Formula, Symmetry, Theory, Result
Mn1 Ta1 Te4, "P3̄m1, no. 164", r2SCAN+rVV10, "plasma frequency 3.01 eV; vF,rms 4.56 ×10⁵ m/s; product of electrical resistivity ρ and carrier mean free path λ 26.8 ×10⁻¹⁶ Ω m²; lowest free-carrier plasma energy 1.13 eV; largest principal plasma frequency 3.61 eV; resistivity–mean free path product along the best axis 19.3 ×10⁻¹⁶ Ω m²"
Ni1 P2 Y1, "I4̄m2, no. 119", r²SCAN, 4d-projected electron count per Y site in the occupied bands 2.2; 3d-projected electron count per Ni site in the occupied bands 8.8; occupied Ni 3d band centre relative to EF -2.45 eV; 3p-projected electron count per P site in the occupied bands 3.7; occupied P 3p band centre relative to EF -3.93 eV
Ru1 S8 Ti4, "C2/m, no. 12", r²SCAN, ratio of absorption cross-section to particle volume for a small sphere suspended in water at wavelengths of 400 to 700 nm 15 μm²/μm³; ratio of absorption cross-section to particle volume for a small sphere suspended in water at wavelengths of 700 to 1350 nm 7.5 μm²/μm³
caesium tetrachlorogallate, "Pnma, no. 62", r2SCAN+rVV10, modulus of rigidity (G) 4.2 GPa; elastic modulus 11.3 GPa; Poisson ratio (ν) 0.36; density 3.04 g/cc; incompressibility K 13.3 GPa; universal anisotropic index 2.7
C1 N1 S2 Ti4, "P3̄m1, no. 164", r²SCAN, imaginary dielectric function ε2 (interband only) at 0.5 eV 31; imaginary dielectric function ε2 (interband only) at 0.75 eV 38; imaginary dielectric function ε2 (interband only) at 1 eV 35; imaginary dielectric function ε2 (interband only) at 1.25 eV 28; imaginary dielectric function ε2 (interband only) at 1.5 eV 22; imaginary dielectric function ε2 (interband only) at 2 eV 15
As5 La4 Sr1, "Immm, no. 71", r2SCAN+rVV10, "plasma frequency 2.25 eV; vF,rms 2.88 ×10⁵ m/s; product of electrical resistivity ρ and carrier mean free path λ 30.9 ×10⁻¹⁶ Ω m²; lowest free-carrier plasma energy 1.81 eV; largest principal plasma frequency 2.54 eV; resistivity–mean free path product along the best axis 24.4 ×10⁻¹⁶ Ω m²"
Gd3Y5O12, P1, r²SCAN, valence band edge splitting ΔEv between spin channels 0.09 eV; absolute difference between majority- and minority-spin CBM energies 0.03 eV
Eu2 Pd1 Si3, "P6/mmm, no. 191", r²SCAN, "real part of the relative permittivity at 633 nm 5.0; optical dielectric constant (imaginary part, 633 nm) 13"